HgCd2Se2S (Cmc21) by r2SCAN+rVV10 -> Hg-projected mean phonon frequency 57 cm^-1, Cd-projected mean phonon frequency 99 cm^-1, Se-projected mean phonon frequency 148 cm^-1, S-projected mean phonon frequency 244 cm^-1
Al2(SeO3)3 (P63/m), at 600 K by r2SCAN -> median group velocity of heat-carrying phonons along the direction of lowest thermal conductivity 1.7 km s⁻¹, median lifetime of heat-carrying phonons along the direction of lowest thermal conductivity 7.2 ps
lutetium magnesium germanide Lu2MgGe2 (P4/mbm) by r2SCAN + SOC (remark: The undoped crystal's own electrons and holes change the coefficient by 10 μV/K or more up to 10²¹ per cm³ at 300 K, up to 10²¹ at 600 K and up to 10²¹ at 900 K, and the second set's often at heavier doping and lower temperature too. Those values hang on the overlap, and on giving electrons and holes the same relaxation time. r2SCAN can close a real gap. HSE06 gives these bands no gap) -> equilibrium electron-hole pair density of the undoped crystal at room temperature 1.1e+21 per cm³, equilibrium electron-hole pair density of the undoped crystal at 600 K 1.2e+21 per cm³, equilibrium electron-hole pair density of the undoped crystal at 900 K 1.2e+21 per cm³
CuInTeS (Cc), at 300 K by r2SCAN+rVV10 -> third- to second-order force ratio F_3/F_2 in percent at classical thermal displacements 23, percentage of the inverse lifetime of heat-carrying phonons due to four-phonon collisions 17, 100 × κ_C/(κ_P + κ_C) 1
Sm2O2Se (P-3m1) by r2SCAN (remark: 4f levels left out) -> calculated VBM–CBM gap 2.50 eV
sodium plumbite (Pbcn) by r2SCAN -> average self-force constant of Na 59 N/m, average self-force constant of Pb 208 N/m, average self-force constant of O 128 N/m
BaCo(SeO3)2 (Pnma), at 300 K by r2SCAN+U -> frequency below which phonons contribute 50% of κ_L 44 cm^-1, frequency below which phonons contribute 90% of κ_L 135 cm^-1
Ca2GaGeP (P21/m) by HSE06 + SOC -> undoped electrical conductivity over relaxation time along the third principal axis at room temperature 0.0014 ×10¹⁸ per Ω m s, undoped electrical conductivity over relaxation time along the third principal axis at 600 K 0.096 ×10¹⁸ per Ω m s, undoped electrical conductivity over relaxation time along the third principal axis at 900 K 0.46 ×10¹⁸ per Ω m s
tetragonal LaOF (P4/nmm), at 600 K by r2SCAN -> third- to second-order force ratio F_3/F_2 in percent at classical thermal displacements 20, percentage of the inverse lifetime of heat-carrying phonons due to four-phonon collisions 12, 100 × κ_C/(κ_P + κ_C) 9
urusovite CuAlO(AsO4) by r2SCAN -> calculated VBM–CBM gap 1.86 eV
Ca2GaAlO5 (Ima2) by r2SCAN -> max. longitudinal piezo coefficient e 0.76 C/m², highest longitudinal piezoelectric charge constant d 4.8 pC/N, largest shear component of the piezoelectric strain tensor 8.7 pC/N, hydrostatic charge coefficient d_h (absolute value) 0.8 pC/N, max. longitudinal piezo voltage constant g 35.5 mV m/N, max. coupling kt² 1.7 %
hafnium zirconium nitride Hf2ZrN (Cmmm) by PBEsol + SOC -> ρ_a(300 K) 30 μΩ·cm, electrical resistivity along the b axis at room temperature 23 μΩ·cm, c-axis resistivity at room temperature 18 μΩ·cm
Li14P2O3N6 (P-3), p-type carriers by HSE06 + SOC -> Seebeck coefficient α for a doping density of 1e+18/cm³ at room temperature 787 μV K⁻¹, Seebeck coefficient α for a doping density of 1e+19/cm³ at room temperature 588 μV K⁻¹, Seebeck coefficient α for a doping density of 1e+20/cm³ at room temperature 390 μV K⁻¹, Seebeck coefficient α for a doping density of 1e+21/cm³ at room temperature 195 μV K⁻¹
La2BiInO7 (Imma) by r2SCAN -> enthalpy of formation -2.50 eV/atom
In6S7 (P21/m), electrons by r2SCAN + SOC (remark: The undoped crystal's own electrons and holes change the coefficient by 10 μV/K or more up to 10¹⁸ per cm³ at 600 K and up to 10¹⁹ at 900 K, and the second set's often at heavier doping and lower temperature too. Those values hang on the gap, and on giving electrons and holes the same relaxation time. r2SCAN usually makes a gap too narrow. HSE06 gives these bands a gap of 0.81 eV) -> Seebeck coefficient α for a doping density of 1e+18/cm³ at room temperature -408 μV K⁻¹, Seebeck coefficient α for a doping density of 1e+19/cm³ at room temperature -223 μV K⁻¹, Seebeck coefficient α for a doping density of 1e+20/cm³ at room temperature -107 μV K⁻¹, Seebeck coefficient α for a doping density of 1e+21/cm³ at room temperature -30 μV K⁻¹
Ca4Sb2S (I-42d), conduction electrons by HSE06 + SOC -> Seebeck coefficient α for a doping density of 1e+18/cm³ at 900 K -744 μV K⁻¹, Seebeck coefficient α for a doping density of 1e+19/cm³ at 900 K -547 μV K⁻¹, Seebeck coefficient α for a doping density of 1e+20/cm³ at 900 K -353 μV K⁻¹, Seebeck coefficient α for a doping density of 1e+21/cm³ at 900 K -179 μV K⁻¹
potassium cadmium arsenide KCd4As3 (R-3m), conduction electrons by r2SCAN + SOC (remark: The undoped crystal's own electrons and holes change the coefficient by 10 μV/K or more up to 10¹⁹ per cm³ at 300 K, up to 10¹⁹ at 600 K and up to 10¹⁹ at 900 K, and the second set's often at heavier doping and lower temperature too. Those values hang on the gap, and on giving electrons and holes the same relaxation time. r2SCAN usually makes a gap too narrow) -> maximum S²σ/τ at room temperature 4.1 ×10¹⁰ W/(m K² s), maximum S²σ/τ at 600 K 14 ×10¹⁰ W/(m K² s), maximum S²σ/τ at 900 K 36 ×10¹⁰ W/(m K² s)
phenacite (beryllium silicate), at 600 K by r2SCAN -> lattice thermal conductivity 23 W m-1 K-1, isotope-pure lattice thermal conductivity (LTC) 23 W m-1 K-1, lattice thermal conductivity κ_L for 100 nm grains 14 W m-1 K-1, thermal diffusivity α (lattice only) 6.0 mm²/s, isochoric heat capacity Cv 3.90 MJ/(m³ K), heat-capacity-weighted anharmonic phonon linewidth as a percentage of frequency 0.91
BaAgAuSnSe4 (C2) by r2SCAN+rVV10 and r2SCAN (remark: signs depend on the cell's orientation) -> piezoelectric charge constant (d34) 10.8 pC/N, piezoelectric charge constant (d36) 11.3 pC/N
Sr4BiSbO (I4mm), p-type carriers by HSE06 + SOC -> maximum S²σ/τ at room temperature 4.2 ×10¹⁰ W/(m K² s), maximum S²σ/τ at 600 K 12 ×10¹⁰ W/(m K² s), maximum S²σ/τ at 900 K 20 ×10¹⁰ W/(m K² s)
lead formate (P212121) by r2SCAN and r2SCAN+rVV10 -> static ε_r 14.9
Ba2CaIn2As4 (C2/m) by r2SCAN + SOC (remark: The undoped crystal's own electrons and holes change the coefficient by 10 μV/K or more up to 10¹⁹ per cm³ at 600 K and up to 10¹⁹ at 900 K, and the second set's often at heavier doping and lower temperature too. Those values, of which some even have their sign reversed, hang on the gap, and on giving electrons and holes the same relaxation time. r2SCAN usually makes a gap too narrow. HSE06 gives these bands a gap of 0.76 eV) -> intrinsic Seebeck coefficient at room temperature with DOS scattering -774 μV K⁻¹, intrinsic Seebeck coefficient at 600 K with DOS scattering -389 μV K⁻¹, intrinsic Seebeck coefficient at 900 K with DOS scattering -261 μV K⁻¹
PrSF (P4/nmm) by r2SCAN (remark: without LO-TO splitting) -> top zone-centre optical mode 348 cm^-1
AgZnGaS3 (Cm) by r2SCAN -> direction-averaged coefficient of linear thermal expansion (CLTE) at room temperature 7.5 ppm/°C, average linear CTE (300–1000 K) 8.3 ppm/°C, full-QHA average linear expansion coefficient α at room temperature 7.7 ppm/°C, Grüneisen parameter γ at room temperature 0.87, isochoric temperature derivative of pressure at room temperature 1.6 MPa/K, zero-point lattice expansion ΔV/V 0.51 % of volume
Cu2MgRh4S8 (R-3m), holes by HSE06 + SOC -> Seebeck coefficient α for a doping density of 1e+18/cm³ at room temperature 745 μV K⁻¹, Seebeck coefficient α for a doping density of 1e+19/cm³ at room temperature 546 μV K⁻¹, Seebeck coefficient α for a doping density of 1e+20/cm³ at room temperature 348 μV K⁻¹, Seebeck coefficient α for a doping density of 1e+21/cm³ at room temperature 151 μV K⁻¹
strontium aluminum silicide SrAl2Si2 (P-3m1) by r2SCAN -> Δa/a_0 in percent at a ΔV/V_0 of 1% 0.30, per cent change in c-axis length for a unit-cell volume change of 1 per cent 0.40
AgTe3 (Im-3m) by r2SCAN+rVV10 -> Ag-projected mean phonon frequency 62 cm^-1, Te-projected mean phonon frequency 93 cm^-1
TiCoRuAl (F-43m), electrons by HSE06 + SOC -> Seebeck coefficient α for a doping density of 1e+18/cm³ at room temperature -666 μV K⁻¹, Seebeck coefficient α for a doping density of 1e+19/cm³ at room temperature -467 μV K⁻¹, Seebeck coefficient α for a doping density of 1e+20/cm³ at room temperature -270 μV K⁻¹, Seebeck coefficient α for a doping density of 1e+21/cm³ at room temperature -89 μV K⁻¹
copper indium oxide Cu3In3O8 (P21/c) by r2SCAN -> energy above the hull (EAH) 32 meV/atom, cohesive energy 4.26 eV/atom, ρ 6.50 g/cm³
IrSbS4 (C2/m) by r2SCAN and r2SCAN+rVV10 -> ε_∞ 10.2, lattice contribution to the permittivity ε_latt 3.81, index of refraction (n) 3.19, birefringence δ 1.093, sub-bandgap reflectance 0.273, electronic polarisability 22.5 Å³ per formula unit
InSb2S4Cl (C2/m), p-type carriers by r2SCAN + SOC -> maximum S²σ/τ at room temperature 8.6 ×10¹⁰ W/(m K² s), maximum S²σ/τ at 600 K 22 ×10¹⁰ W/(m K² s), maximum S²σ/τ at 900 K 33 ×10¹⁰ W/(m K² s)
SnGe2F8 (C2/m), electrons by r2SCAN + SOC -> Seebeck coefficient α for a doping density of 1e+18/cm³ at 600 K -707 μV K⁻¹, Seebeck coefficient α for a doping density of 1e+19/cm³ at 600 K -509 μV K⁻¹, Seebeck coefficient α for a doping density of 1e+20/cm³ at 600 K -311 μV K⁻¹, Seebeck coefficient α for a doping density of 1e+21/cm³ at 600 K -119 μV K⁻¹